First-principles data

Calculations on a single molybdenum vacancy in a freestanding 2H-MoS$_{2}$ monolayer at a biaxial tensile strain of 4% with r2SCAN+rVV10 (remark: the carrier is lower when delocalised; such values missed their lab check) yield a (+/0) donor level above the valence band of -0.39 eV, a (+/0) donor level below the conduction band of 1.27 eV and an absolute (+1/0) transition level (vacuum level = 0) of -6.30 eV.
Calculations on the reaction B-O + H2 → B-H + H-O of one molecule with one B-O bond in B- and P-doped silica glass with B:P:Si = 3:2:14 (simulated as Si$_{28}$B$_{6}$P$_{4}$O$_{75}$) (one representative 1.35 Å B–O bond in a 142° B–O–Si linkage, with 3 O ligands on the attacked B and 1 B and 1 Si on the leaving O) with rev-vdW-DF2 on r2SCAN+rVV10 geometries (remark: the same calculation in r2SCAN+rVV10 missed its lab check on reaction energies; the glass is a bond-switching model) yield a ΔE$_{rxn}$ (vs. free molecule + empty glass, negative = favourable) of 0.90 eV.
Calculations on the gas-phase reaction Si(vinyl)F3 → SiHF3 + C2H2 with r2SCAN-D4//PBE0-D3(BJ) (remark: not checked against measurements) yield an enthalpy of activation at 298 K (one step) of 364.8 kJ mol⁻¹.
Calculations on the aqueous cleavage of the Si-Si bond of Si(OH)-Si under the dimer of a nine-atom cage cut from Si(100) and capped with H (a cluster model of silicon) by water (model with 3 extra explicit waters, reacting directly in pure water without forming an adduct) with ωB97M-V/SMD//B3LYP-D4 (remark: this method missed its lab check; the change with temperature is unreliable) yield an activation free energy at 80 °C (largest rise from the reactants or any earlier minimum) of 100.4 kJ mol⁻¹, a log10 of the per-bond transition state theory rate in s⁻¹ at 80 °C in pure H2O of -2.0, an activation free energy at 160 °C (largest rise from the reactants or any earlier minimum) of 114.7 kJ mol⁻¹ and a log10 of the per-bond transition state theory rate in s⁻¹ at 160 °C in pure H2O of -0.9.
Calculations on a free-standing brookite TiO$_{2}$(100) slab with 6 cation layers (hkl in the 9.2 × 5.4 × 5.1 Å cell setting, 1 HF/28 Å² adsorbed on each face) with LDA on r2SCAN+rVV10 geometries (remark: not checked against measurements; these methods wrongly put other TiO2 phases below rutile) yield a formation energy from bulk rutile (P42/mnm) and free HF molecules at 0 K of 10.8 meV per cation and an energy of the parent bulk crystal relative to bulk rutile (P42/mnm) of -31.7 meV per cation.
With transition-state theory with Eckart tunneling on CCSD(T)//ωB97X-D3(BJ), we obtain for the gas-phase oxidative addition RhCl3 + H2 → RhH2Cl3 (remark: the same calculation in ωB97M-V missed its lab check on rates; a ground state's spin is unsure; one step's saddle wasn't found in DFT; a far lower saddle may exist; may be far slower at low pressure; another path may be far faster; its basis overbinds saddles with such heavy atoms, so the barrier is probably too low) a log10 of the high-pressure-limit rate constant (cm³ molecule⁻¹ s⁻¹) at 100 °C of -12.2, a log10 of the high-pressure-limit rate constant (cm³ molecule⁻¹ s⁻¹) at 200 °C of -12.0, a log10 of the high-pressure-limit rate constant (cm³ molecule⁻¹ s⁻¹) at 300 °C of -12.0 and a log10 of the high-pressure-limit rate constant (cm³ molecule⁻¹ s⁻¹) at 400 °C of -11.9.
Calculations on a Zn atom (bonded to 4 O and 1 H; to 4 O without the defect; 2.06 Å from the defect) at interstitial H (charge -1; as H on metal; nearest metals Ga at 1.6 Å, Zn at 2.0 Å, Zn at 2.1 Å, Zn at 3.2 Å and Zn at 3.3 Å) in amorphous In-Ga-Zn-O (In:Ga:Zn = 1:3:6) with HSE06 on r2SCAN geometries (remark: such values missed their lab check; a learned potential made the glass; usually not the lowest form at this charge) yield a ⁶⁷Zn quadrupole coupling constant (C_Q) of -12.0 MHz.
Calculations on a free-standing (100) film of 8 cation layers cut from tetragonal (P42/nmc) HfO2 (indexed on a 3.6 × 3.6 × 5.2 Å cell, at -3% biaxial strain, bare) with r2SCAN+rVV10 (remark: this method missed its lab check; the film left that phase as it relaxed, and what it became depends on the search) yield a Δd_1,2/d$_{bulk}$ (cation layers counted from the surface, average of both surfaces) of 0.7 %, a Δd_2,3/d$_{bulk}$ (cation layers counted from the surface, average of both surfaces) of 9.9 %, a Δd_3,4/d$_{bulk}$ (cation layers counted from the surface, average of both surfaces) of 10.1 % and a Δd_4,5/d$_{bulk}$ (cation layers counted from the surface, average of both surfaces) of 7.8 %.